G0W0@r2SCAN run on AlLa2O3N (#107) finished: calculated Eg,dir − Eg (G0W0, no excitonic effects) = 0.00 eV